CCSD(T)//ωB97X-D3(BJ) run on dissociative electron attachment to gas-phase Si(CF3)F2 producing SiF2⁻ and CF3 (remark: not checked against measurements) finished: thermochemical threshold energy at 0 K = 1.15 eV
B2GP-PLYP-D3(BJ)//ωB97X-D3(BJ) run on gas-phase DEA reaction HfI3 + e⁻ → HfI2 + I⁻ (remark: not checked against measurements) finished: thermochemical threshold energy at 0 K = 0.90 eV
PBE0-D3(BJ)//ωB97X-D3(BJ) run on gas-phase dissociative electron attachment e⁻ + Mo(cod)(CO)3 → Mo(CO)3⁻ + cod, cod: 1,5-cyclooctadiene (remark: not checked against measurements) finished: thermochemical threshold energy at 0 K = 1.08 eV
B2GP-PLYP-D3(BJ)//ωB97X-D3(BJ) run on gas-phase dissociative ionization e⁻ + SiMe(NC4H8) → SiMe⁺ + NC4H8 + 2 e⁻, ligand: pyrrolidino (remark: not checked against measurements) finished: thermochemical threshold energy at 0 K = 10.95 eV
CCSD(T)//ωB97X-D3(BJ) run on dissociative electron attachment to gas-phase Rh(CO)(NH3) producing Rh(NH3)⁻ and CO (remark: not checked against measurements) finished: thermochemical threshold energy at 0 K = 2.38 eV
r2SCAN-D4//ωB97X-D3(BJ) run on the gas-phase dissociative ionization e⁻ + RuO3F2 → RuO3F⁺ + F + 2 e⁻ (remark: not checked against measurements; the double hybrid and the other functionals disagree) finished: thermochemical threshold energy at 0 K = 12.37 eV
r2SCAN-D4//ωB97X-D3(BJ) run on gas-phase ion-pair formation e⁻ + TMDSO → CH3SiHOSiH(CH3)2⁺ (rearranged) + CH3⁻ + e⁻, parent molecule: 1,1,3,3-tetramethyldisiloxane (remark: not checked against measurements) finished: thermochemical threshold energy at 0 K = 9.98 eV
CCSD(T)//ωB97X-D3(BJ) run on electron-induced dipolar dissociation of gaseous InCl(OH2) into Cl⁻ and In(OH2)⁺ (remark: not checked against measurements) finished: thermochemical threshold energy at 0 K = 6.09 eV
B2GP-PLYP-D3(BJ)//ωB97X-D3(BJ) run on gas-phase dissociative electron attachment e⁻ + NEtMe2 → NMe2⁻ + C2H5, parent molecule: ethyldimethylamine (remark: not checked against measurements) finished: thermochemical threshold energy at 0 K = 2.72 eV
ωB97M-V//ωB97X-D3(BJ) run on the gas-phase ion-pair formation e⁻ + MoO2Cl(OMe) → MoO2Cl⁻ + OCH3⁺ (rearranged) + e⁻ (remark: not checked against measurements; a ground state's spin is unsure) finished: thermochemical threshold energy at 0 K = 8.65 eV
PBE0-D3(BJ)//ωB97X-D3(BJ) run on dissociative electron attachment to gas-phase AlFCl2 yielding AlFCl⁻ + Cl (remark: not checked against measurements) finished: thermochemical threshold energy at 0 K = 2.74 eV
ωB97M-V//ωB97X-D3(BJ) run on gas-phase dissociative electron attachment e⁻ + Ni(CO)2(py) → Ni(CO)(py)⁻ + CO, py: pyridine (remark: not checked against measurements; the double hybrid and the other functionals disagree) finished: thermochemical threshold energy at 0 K = 0.49 eV
ωB97M-V//ωB97X-D3(BJ) run on the gas-phase dissociative ionization e⁻ + P(NH2)2 → P(NH2) + NH2⁺ + 2 e⁻ (remark: not checked against measurements; a ground state's spin is unsure) finished: thermochemical threshold energy at 0 K = 14.50 eV
PBE0-D3(BJ)//ωB97X-D3(BJ) run on gas-phase dissociative ionization e⁻ + GeMeF3 → GeMeF2⁺ + F + 2 e⁻ (remark: not checked against measurements) finished: thermochemical threshold energy at 0 K = 13.63 eV
ωB97M-V//ωB97X-D3(BJ) run on the gas-phase dissociative ionization e⁻ + SiCl2(NHtBu) → SiCl(NHtBu)⁺ + Cl + 2 e⁻ (remark: not checked against measurements) finished: thermochemical threshold energy at 0 K = 11.08 eV
ωB97M-V//ωB97X-D3(BJ) run on gas-phase dissociative electron attachment e⁻ + Si(nPr)(OMe)2 → Si(nPr)(OMe)⁻ + OCH3 (remark: not checked against measurements) finished: thermochemical threshold energy at 0 K = 3.12 eV